First-principles data

Q: What does PET-OMat-S (machine-learned potential) give for TaNbNi8Al2 (P-4m2)?
A: The excess enthalpy over a mechanical mixture of F-43m NbNi4Al and F-43m TaNi4Al is -0.248 meV atom⁻¹.

Q: What does AM05 give for Cl substituting for F (next to 1 Fe and 2 Mg) in MgFeF4 (C2/c) (1 in 16) (remark: doubtful: it includes the strain energy of another functional's geometry)?
A: The substitutional energy is 2.66 eV.

Task: estimate the HSE06 result for Mg2ZnN2 (1 0 0) (No. 12) (13.9-Å-thick slab).
Answer: calculated energy band gap 1.54 eV

Task: estimate the TASK result for γ-VH2 (Fm-3m).
Answer: D(E) averaged from about 0.4 eV below to about 0.4 eV above EF 0.473 states/eV per atom

Task: estimate the LDA result for substitutional tantalum on the copper site (TaCu) in CuBC4N4 (copper(I) tetracyanoborate) (No. 215) (sublattice concentration 1/4) (remark: doubtful: it includes the strain energy of another functional's geometry).
Answer: substitutional energy 0.91 eV

Task: estimate the rMS-RPBEl result for V6AlSn (No. 200).
Answer: D(E) averaged from about 0.4 eV below to about 0.4 eV above EF 1.381 states/eV per atom

Q: What does r2SCAN+D3(BJ)-ATM give for a neutral germanium-on-tellurium antisite (GeTe) in Sc10Ge3Te3 (No. 189) (32-atom supercell)?
A: The D(E) averaged from about 0.4 eV below to about 0.4 eV above EF is 0.733 states/eV per atom.

Task: estimate the r2SCAN result for substitutional zinc on the tin site (ZnSn) in YRh3Sn2 (No. 183) (sublattice concentration 1/12).
Answer: D(E) averaged from about 0.4 eV below to about 0.4 eV above EF 0.363 states/eV per atom

Task: estimate the GW (G0W0 from r2SCAN) result for substitutional cobalt on the silicon site (CoSi) (site 3 of 3) in HP2-silicon(IV) sulfide (sublattice concentration 1/12).
Answer: calculated largest gap near EF 1.741 eV and calculated energy separation between the highest filled and lowest empty states 1.741 eV

Task: estimate the HISS result for SrNi2Ge2 (1 0 1) (No. 139) (11.5-Å-thick slab) (remark: doubtful: it includes the strain energy of another functional's geometry).
Answer: surface formation energy 1.03 J/m^2

Q: What does HSE06 give for a neutral missing sulfur atom (VS) (site 1 of 6) in NaYP2S6 (No. 2) (40-atom supercell)?
A: The calculated largest gap near EF is 3.162 eV and the calculated energy separation between the highest filled and lowest empty states is 3.162 eV.

Task: estimate the r2SCAN result for a neutral sulfur-on-nitrogen antisite (S(N)) (site 2 of 3) in VS2N3Br2 (No. 2) (32-atom supercell) (remark: doubtful: differences from other cells or methods may come from unequal k-meshes, smearings or other settings).
Answer: highest spin moment of any atom 0.947 Bohr magnetons

Task: estimate the BEEF-vdW result for Sc3ZnGa3Ge2 (No. 189) (remark: doubtful: it includes the strain energy of another functional's geometry).
Answer: formation energy per atom -0.49 eV/atom

Q: What does HISS give for Bi3Se4 (R-3m)?
A: The D(E) averaged from about 0.4 eV below to about 0.4 eV above EF is 0.308 states/eV per atom.

Task: estimate the PBEsol result for a neutral missing iron atom (VFe) (site 1 of 2) in LuFe2 (No. 194) (36-atom supercell).
Answer: D(E) averaged from about 0.4 eV below to about 0.4 eV above EF 1.074 states/eV per atom, spin polarization near EF -8.48 %, total spin magnetic moment of the cell 30.62 Bohr magnetons and highest spin moment of any atom 1.734 Bohr magnetons

Task: estimate the HSE06 result for In6Te2SeS12 (No. 87).
Answer: calculated density 4.195 g/cm3, avg. NN distance rNN 2.509 Å, lattice parameter along the a axis 7.389 Å, c lattice constant 20.42 Å, average distance from Te to its 4 nearest neighbors 2.677 Å and average distance from Se to its 4 nearest neighbors 2.532 Å